crystal	space group	case	functional	average volume per atom [A^3/atom]
InGaAl2O6	R3	+3% uniaxial strain along [1-100]	PBE	10.2